Computed values

compound & symmetry & system & method & energy of cleavage [J m-2] \\
\hline
Sn$_2$GeSe$_6$ & P$\bar{3}$1m & 2D sheet, 3 layers & PBE+D3(BJ) & 0.4 \\
ReMoS$_4$ & Pm & 2D sheet, 1 layer & vdW-DF-cx & 0.5 \\
TaSnTe4 & P2/m & sheet, 2 layers & rVV10 & 0.4 \\
ordered Hf$_{0.5}$Zr$_{0.5}$S$_2$ & C2/m & 2D sheet, 1 layer & PET-OMAD-S+D3(BJ) (machine-learned potential) & 0.7 \\